Calculated properties

compound & symmetry & system & functional & density of states within about 0.4 eV of the Fermi level [states/eV per atom] \\
\hline
V3P & No. 82 & H_{i}^{0} center, calculated in a cell of 32 atoms & PBEsol & 0.838 \\